We ran rev-vdW-DF2 on the reaction cyclo[CH2CH2CH2CHCH]* → cyclo[CH2CH2CHCHCH]* + H* on Si-terminated TaSi2(10-12) (remark: this method missed its lab check) and found that its E_a from the adsorbed reactant is 0.66 eV and its TS energy vs. gas-phase reactant is -0.37 eV.

We ran HSE06-D3(BJ)//r2SCAN+rVV10 on the etch step (*N)2SiF2 + H2O(g) → (*N)SiF2(OH) + *NH (H2O breaking the Si-N back bond; once the site has reacted with 1 HF; the site also has a dative bond to *NH2) on β-Si3N4(0001) with 6.0 OH and 6.0 NH per nm² (1.50 nm² cell) (remark: one edge is a state of the slab's back; the surface is metastable, as it has a lower form) and found that its computed pre-reaction bandgap of the thin slab with surface states is 5.02 eV, its vacuum-referenced highest occupied eigenvalue of the slab prior to the step is -7.04 eV, its E_LUMO − E_vac of the slab before reaction is -2.02 eV and its computed post-reaction thin-slab bandgap (products adsorbed, surface states included) is 5.01 eV.

When wurtzite AlN with 16.7% Ca and 16.7% Hf on the cation sublattice ((0001) growth plane, +1% biaxial strain, disorder represented by a single quasi-random Al32Ca8Hf8N48 supercell) is calculated with r2SCAN+rVV10, the mean Bader charge on Al atoms is 2.48 e, the mean Bader charge on Ca atoms is 1.44 e, the mean Bader charge on Hf atoms is 2.31 e and the mean Bader charge on N atoms is -2.28 e.

When the 180° domain wall on (010) in polar orthorhombic (Pca21) Hf0.875Ti0.125O2 (with the tetragonal pattern reversed and the polar layers in register, which is locally Pbca, one random arrangement of 168 sites) is calculated with LDA on r2SCAN+rVV10 geometries (remark: not checked against measurements), the domain wall energy density is -28 mJ/m² and the mean barrier for the wall to move one step, held flat (with oxygen crossing the cation plane) is 226 mJ/m².

We ran harmonic transition-state theory on rev-vdW-DF2 on SiH3OC(CH3)(CHC(CH3)(O))* → acac* + SiH3* on Ru(10-15) (acac: acetylacetonate) (remark: this method missed its lab check on barriers; it probably has a faster way to split; only an estimate, as no saddle converged; a reactant or product has no intact minimum) and found that its base-10 logarithm of the per-site reverse rate constant in s⁻¹ at 300 °C and unit coverages is -10.4.

When an O atom (bonded to 2 Ga and 1 Zn at 1.82 to 1.97 Å) in amorphous In-Ga-Zn oxide (In:Ga:Zn = 1:1:2) (defect-free, quenched sample 5) is calculated with r2SCAN (remark: such values missed their lab check; a learned potential made the glass), the ¹⁷O QCC (C_Q) is 5.81 MHz and the electric field gradient asymmetry parameter is 0.25.

We ran ωB97M-V/SMD//B3LYP-D4 with 12 explicit outer waters plus a DLPNO-CCSD(T) correction found without them on the aqueous equilibrium [PO2(OH)2]⁻ ⇌ [PO3(OH)]²⁻ + H⁺ (remark: the same calculation in ωB97M-V/SMD missed its lab check; the method's mean absolute error on like measurements is 1.9 log units) and found that its acidity constant pK_a at 25 °C is 7.1.

When the reaction [C2H5O]* + MoO2Cl2 → Cl* + [C2H5O]MoO2Cl at a full inhibitor layer of ethanol (bound by EtOH + OH* → C2H5O* + H2O; 4.7 per nm²), less one molecule per cell, on amorphous Ta2O5 with 4.7 OH per nm² (1.27 nm² cell, gas at 10 Pa) is calculated with transition-state theory on r2SCAN+rVV10 (remark: not checked against measurements; in the adsorbed product the ligand only bridges to the surface; no saddle was found; one patch of a glass that a learned potential made; the products lie above the transition state; the slab has a lower form; with estimated vibrations), the log10 of the net turnover frequency in s⁻¹ at 250 °C, neglecting competing reactions is 3.8, the log10 of the net turnover frequency in s⁻¹ at 400 °C, neglecting competing reactions is 3.8 and the log10 of the net turnover frequency in s⁻¹ at 550 °C, neglecting competing reactions is 3.3.

We ran PW6B95-D3(BJ)//ωB97X-D3(BJ) on the pre-reaction complex for the gas-phase abstraction reaction Zn(C2H5)2 + H → Zn(C2H4)(C2H5) + H2 (in the doublet electronic state) (remark: not checked against measurements) and found that its 298 K enthalpy referenced to the isolated reactants is -73.0 kJ mol⁻¹.

When Co(tmeda) adsorbed on Si-terminated CoSi2(111) (tmeda: tetramethylethylenediamine) is calculated with optB88-vdW//rev-vdW-DF2 (remark: the same calculation in rev-vdW-DF2 missed its lab check), the formation energy ΔE_f with respect to solid cobalt and gaseous CH4, NH3 and H2 is 3.65 eV.

We ran r2SCAN+rVV10 on wz-AlN with Si and compensating vacancies on 6.25% and 2.08% of the cation lattice sites, respectively ((0001) film, biaxial strain ε = 0%, one Al44Si3N48 quasirandom cell, no domain walls) and found that its clamped-ion piezoelectric constant e33 is -0.43 C m⁻², its internal-strain term of e33 is 1.94 C m⁻² and its unrelaxed-ion elastic constant C33 is 481 GPa.

We ran r2SCAN ΔSCF on an O atom (neighbours Ga at 1.87 Å (which has 4 O), Zn at 1.90 Å (3 O), Zn at 1.99 Å (4 O), In at 2.36 Å (5 O); 2.94 Å from the defect) at an O vacancy (charge +2; the missing O was bonded to 1 Ga and 2 Zn; nearest metals Zn at 2.6 Å, Zn at 2.8 Å, Zn at 2.9 Å, Ga at 2.9 Å and Ga at 3.5 Å) in InGaZnO4 in the amorphous phase (remark: not checked against measurements; a learned potential made the glass; without the cell's charged background, about 0.2 eV higher per unit of positive charge) and found that its core-electron binding energy shift ΔCEBE of O 1s from the O mean in the defect-free film is 0.86 eV.